Simulation summary

1. *SiI3N(C(CH3)(NCH3))(CH3) → *SiI2N(C(CH3)(NCH3))(CH3) + *I on RuSi(110) (CsCl type, Ru/Si-term.): harmonic transition-state theory on RPBE//rev-vdW-DF2 (remark: a lower, chelated state may have been missed; the reactant is unbound in this method, so this means little) 200 °C forward rate constant, log10(k/s⁻¹) 11.4, 300 °C forward rate constant, log10(k/s⁻¹) 11.6, 400 °C forward rate constant, log10(k/s⁻¹) 11.7
2. elemental silicon, Se_Si-H_i, spin-polarized, total moment 0 μB at charge state +1 and 1 μB at charge state 0: r²SCAN (remark: depends on the cell's size; this method missed its lab check) trap level Et − Ev (0/+) 0.76 eV, trap depth Ec − Et (0/+) 0.01 eV
3. clean Si(001)-2x1, reaction NH3(g) → NH2* + H* (dissociative adsorption; NH2 goes to the Si atom and H to the Ge atom) at neighbouring atoms of two dimers in one row (bare Si and bare Ge), periodic surface cell, 2.36 nm²: transition-state theory on rev-vdW-DF2//r2SCAN+rVV10 (remark: r2SCAN+rVV10 missed its lab check on barriers; a state with two lone dangling bonds may have a lower, spin-polarized form; the adsorbed state is at another site) log10[k(400 °C)/s⁻¹], starting from the adsorbed state 5.5, log10[k(600 °C)/s⁻¹], starting from the adsorbed state 7.1, log10[k(800 °C)/s⁻¹], starting from the adsorbed state 8.1, log10[k(1000 °C)/s⁻¹], starting from the adsorbed state 8.8
4. pristine Cu(111) against a methylated amorphous SiO2 model of SiOCH bearing 2.8 Si-CH3 and 1.4 OH groups per nm², initial uptake of bis(ethylcyclopentadienyl)ruthenium after the inhibitor ethanethiol (100 Pa; a layer with a one-molecule gap in each cell wherever it stays), P_prec = 10 Pa: transition-state theory on r2SCAN+rVV10 (no better than guessing on published processes) (remark: this method missed its lab check on sticking probabilities; first steps on ideal surfaces, not a film's selectivity; one patch of a glass that a learned potential made; the limits are for a further step that takes 1 s or no time; the slab may have a lower form; this approach missed its lab check on selectivity) lower limit of log10 r_uptake(Cu(111)) − log10 r_uptake(SiOCH) at 150 °C 6.4, upper bound for the uptake rate on Cu(111) relative to that on SiOCH, as log10, at 150 °C 10.4
5. amorphous In-Zn-O with In:Zn = 1:3, Zn atom (bonded to 4 O; 2.46 Å from the defect) at interstitial H (charge -1; as H on metal; nearest metals Zn at 1.6 Å, Zn at 1.8 Å, Zn at 1.8 Å, Zn at 2.5 Å and Zn at 3.3 Å): r²SCAN (remark: not checked against measurements; a learned potential made the glass; usually not the lowest form at this charge; without the cell's charged background, about 0.2 eV higher per unit of positive charge; with the core hole its sign may differ) initial-state Zn 1s binding energy relative to the average for zinc in the defect-free film -0.22 eV, change in the atom's initial-state Zn 1s binding energy on introducing the defect 0.02 eV
6. gaseous MoH(O)2I: ωB97X-D3(BJ) μ_tot 1.96 D
7. reaction of [VO2(OH)2]⁻ with C4H6O6 in water to give [VO2(C4H4O6)(H2O)]⁻ and H2O, ligand, in any protonation state: L-tartrate: LC-ωPBE-D3(BJ)/SMD//B3LYP-D4 with no outer waters (remark: not checked against measurements, and ωB97M-V/SMD's mean absolute error on binding constants is 8.1 log units) log Keq at 25 °C 2.6
8. free-standing 2H-MoSe2 monolayer with an adsorbed W atom: HSE (remark: the same atoms are lower as another defect; not checked against measurements) binding energy of the free neutral atom to the sheet (positive if bound) 1.66 eV
9. aluminium arsenide (F-43m), [111] tensile deformation with full transverse and shear relaxation: r²SCAN initial modulus of elasticity 140 GPa
10. antiparallel bilayer of PtSe2 on SnS2 in AbC CbA stacking, anion positions in capital letters, lowest plane first, strained to remove the lattice mismatch: rev-vdW-DF2 (remark: not checked against measurements) change in electrostatic potential from the bottom vacuum to the top vacuum -10.1 mV
11. ZrO2:Ge (polar orthorhombic, Pca2_1) with Ge on 6.25% of cation sites and 3.12% of O sites vacant, the vacancies uncompensated, stress-free cell, one SQS of composition Zr30Ge2O62, uniform +P to -P reversal, polar ↔ spacer layers: r2SCAN+rVV10 mean anion displacement relative to the cations 0.480 Å, average dynamical charge per anion along the switching path -1.95 e
12. bare molybdenum(110), reaction [C5H7O2]* + Mo(NtBu)2(NMe2)2 → NMe2* + [C5H7O2]Mo(NtBu)2(NMe2)* (Mo(NtBu)2(NMe2)2 = bis(tert-butylimido)bis(dimethylamido)molybdenum) at a full inhibitor layer of acetylacetone (enol) (bound by Hacac → C5H7O2* + ½ H2; 3.3 per nm²), less one molecule per cell,, supercell area 1.54 nm², p_gas = 10 Pa: transition-state theory on optB88-vdW//r2SCAN+rVV10 (remark: not checked against measurements; from a constrained structure, not a true saddle; the product can fall back, so it assumes a further step that takes 1 s; with estimated vibrations) lg(r_net / s⁻¹) per site, competing pathways excluded, T = 150 °C -21.5, lg(r_net / s⁻¹) per site, competing pathways excluded, T = 250 °C -21.1, lg(r_net / s⁻¹) per site, competing pathways excluded, T = 350 °C -20.9
13. ethylenediamine-assisted hydrolysis of the Si–N bond in the silicon nitride cluster model Si(NH2)2F-NHSiH3 in aqueous solution, 3 additional explicit H₂O, etchant at 1 mol L⁻¹, associative reaction path: ωB97M-V/SMD//B3LYP-D4 (remark: this method missed its lab check) free energy of adduct intermediate IM3 with respect to the isolated reactants at 25 °C 16.1 kJ mol⁻¹, relative free energy of the product complex (PC) at 25 °C, with the sum of the isolated reactants set to zero -40.0 kJ mol⁻¹
14. amorphous In-Ga-Zn oxide (In:Ga:Zn = 4:2:3), O atom (bonded to 3 In; 2.54 Å from the defect) at an O vacancy holding two H (charge +2; as one H on metal and a hydroxyl; the missing O was bonded to 4 In; nearest metals In at 2.1 Å, In at 2.3 Å, In at 2.6 Å, In at 2.6 Å and In at 3.3 Å): r²SCAN (remark: such values missed their lab check; a learned potential made the glass) ¹⁷O quadrupole coupling constant (C_Q) 6.48 MHz, asymmetry parameter of the nuclear quadrupole interaction 0.60
15. amorphous InGaZnO4 (quenching rate = 3 K/ps) with one O atom replaced by Cl, O site originally coordinated by Zn (1.99 Å) and two In (2.03 and 2.05 Å): DD-PBE0 (remark: a learned potential made the glass; not checked against measurements; one site in one model) energy of reaction of ½Cl2 with the oxygen vacancy of charge 0 to give a filled site of charge +1 (Fermi level at the bottom of the conduction band, negative if energetically favourable) -1.11 eV, energy of reaction of ½Cl2 with the oxygen vacancy of charge +2 to give a filled site of charge +1 (Fermi level at the bottom of the conduction band, negative if energetically favourable) -2.77 eV
16. amorphous AlF3, reaction Al* + 3 F* + 3 HCOOH(g) → Al vacancy + Al(HCOO)3(g) + 3 HF(g) at a top Al atom (originally bonded to 5 F), 1.39 nm² cell: RPBE//r2SCAN+rVV10 (remark: r2SCAN+rVV10 missed its lab check on which materials etch; one site of one small amorphous model) overall ΔE per removed atom 2.81 eV
17. amorphous InGaZnO_x (In/Ga/Zn molar ratio 1/2/1), O atom (bonded to 1 In, 1 Ga and 1 Zn; 3.79 Å from the defect) at interstitial H (charge -1; as H on metal; nearest metals Ga at 1.6 Å, Zn at 2.1 Å, Ga at 2.7 Å, Ga at 3.1 Å and Ga at 3.2 Å): r²SCAN (remark: such values missed their lab check; a learned potential made the glass; usually not the lowest form at this charge; includes a lasting rearrangement of the glass) ¹⁷O quadrupole coupling constant (C_Q) 5.60 MHz, asymmetry parameter of the nuclear quadrupole interaction 0.18
18. the gas-phase dissociative electron attachment e⁻ + SiH(NHtBu)2 → SiH(NHtBu)⁻ + NHtBu: ωB97M-V//ωB97X-D3(BJ) (remark: not checked against measurements) reaction threshold energy from thermochemistry at 0 K 2.45 eV
19. HNEtMe adsorbed on α-cristobalite SiO2(101) with 4.9 single silanols per nm², coverage 0.61 × 10¹⁴ cm⁻², molecular state: rev-vdW-DF2//r2SCAN+rVV10 (remark: the same calculation in r2SCAN+rVV10 missed its lab check; at best metastable, as a reacted form is lower in r2SCAN+rVV10) E_ads (negative for stable adsorption) -0.95 eV
20. the gas-phase dissociative electron attachment e⁻ + GeH3Et → GeH3⁻ + C2H5: PBE0-D3(BJ)//ωB97X-D3(BJ) (remark: not checked against measurements) reaction threshold energy from thermochemistry at 0 K 1.48 eV
21. *CCF3 → *CCF2 + *F over Ir(111): harmonic transition-state theory on optB88-vdW//rev-vdW-DF2 (remark: the same calculation in rev-vdW-DF2 missed its lab check on barriers) 200 °C forward rate constant, log10(k/s⁻¹) 1.2, 300 °C forward rate constant, log10(k/s⁻¹) 3.2, 400 °C forward rate constant, log10(k/s⁻¹) 4.7, log10 of the reverse rate constant in s⁻¹ at 300 °C, per site at unit coverages 7.0
22. OSG (SiCOH) with one methyl group per Si atom (modeled as Si22C22O33H66), reaction Si-CH3 + NH3 → Si-NH2 + CH4 of one molecule with one Si-CH3 bond, pre-reaction complex at one representative 1.85 Å Si–C bond, attacked Si coordinated by 3 O and 1 C, leaving C by 3 H and 1 Si at 110°, 111° and 112° to that bond: r2SCAN+rVV10 (remark: the glass is a bond-switching model) r(Si_attacked–C_leaving) 1.87 Å, distance between the attacked Si and the N of the molecule 2.20 Å, distance between the attacking molecule's nitrogen and the transferring hydrogen 1.02 Å, distance between the leaving-group carbon and the transferring hydrogen 2.77 Å
23. N_O defect in a-In-Ga-Zn-O with a cation ratio of In:Ga:Zn = 1:1:2, O site originally coordinated by two Zn at 1.92 and 1.95 Å and one In at 2.11 Å: DD-PBE0 (remark: a learned potential made the glass; not checked against measurements, and a related check on crystals missed; one site in one model; includes a lasting rearrangement of the glass) trap depth Ec − Et (-/+) 0.87 eV, trap level Et − Ev (-/+) 2.59 eV
24. interstitial F in amorphous In-Ga-Zn oxide (In:Ga:Zn = 5:1:3), mean over sites, Fermi level at the conduction band minimum, against ½F2: HSE06 (relaxed in HSE06) (remark: a learned potential made the glass; not checked against measurements) formation energy in charge state -1 -2.84 eV
25. β-Si3N4(0001) surface with 6.0 NH2 and 6.0 NH groups per nm², etch step (*N)2SiF2 + H2O(g) → (*N)SiF2(OH) + *NH (H2O breaking the Si-N back bond; once the site has reacted with 1 HF; the site also has a dative bond to *NH2), 1.50 nm^2 surface supercell: rev-vdW-DF2//r2SCAN+rVV10 (remark: not checked against measurements) reactant adsorption energy before reaction (negative means binding) -0.54 eV, reaction energy relative to the separated reactants -0.58 eV
26. substrate-free TiO2 film (tetragonal rutile, P42/mnm) with (110) orientation and 4 layers of cations, clean film held at +2% biaxial lattice strain: HSE06 on r2SCAN+rVV10 geometries (remark: not checked against measurements; the k-mesh can miss a band edge) bulk-referenced electron affinity (average of the two surfaces) 4.64 eV
27. hexagonal lanthanum(III) oxide, point defect F_O, charge 0, spin 1/2, on the O site with 6 La at a mean 2.73 Å, about C3v symmetry, nucleus: La with 6 O at 2.33 to 2.79 Å and 1 F at 2.79 Å, 3.73 Å from the atom with the most spin, mean of 3 alike: HSE (remark: this charge is never the stable one; the defect's images may have set the spin's place) Voronoi spin population of the atom 0.051 electrons, atomic p spin population ρp (PAW sphere) 0.002 electrons, integrated d spin density inside the atomic PAW sphere 0.022 electrons, f-projected spin magnetization within the atom's PAW sphere 0.008 electrons
28. grain-boundary self-diffusion of Rh along the Σ5 (210)[001] STGB in fcc Rh: r²SCAN (remark: this method missed its lab check) vacancy formation energy of Rh 1.21 eV, E^f_SIA (Rh) 1.21 eV
29. BHN(C(CH3)(NCH3))(CH3) on a (0001)-oriented Co surface: r2SCAN+rVV10//rev-vdW-DF2 (remark: the same calculation in rev-vdW-DF2 missed its lab check) reaction energy of formation from gaseous BH3, NH3, CH4 and H2 2.04 eV
30. amorphous InGaZnO_x (In/Ga/Zn molar ratio 3/1/2), O atom (bonded to 2 In and 2 Ga; 3.55 Å from the defect) at an O vacancy (charge +2; the missing O was bonded to 1 In, 1 Ga and 2 Zn; nearest metals Zn at 2.6 Å, Zn at 2.9 Å, Ga at 3.1 Å, In at 3.1 Å and In at 3.4 Å): HSE06 on r2SCAN geometries (remark: such values missed their lab check; a learned potential made the glass; includes a lasting rearrangement of the glass) ¹⁷O quadrupole coupling constant (C_Q) 3.31 MHz
31. corundum (aluminium oxide), point defect P_i: G0W0@r2SCAN + r2SCAN relaxation energies (remark: a lower state may be missing; not converged with the cell's size; the host's gap may be too narrow; not checked against measurements) trap level Et − Ev (-/+) 6.45 eV, trap level Et − Ev (3-/-) 7.76 eV
32. orthorhombic Pca2₁ HfO2, epitaxial constraint: polar phase (101), biaxial strain -1%, orientation chosen by lowest energy for this phase: GGA-PBEsol (remark: not checked against measurements) relative energy with respect to the ferroelectric Pca2_1 film 0.0 meV per formula unit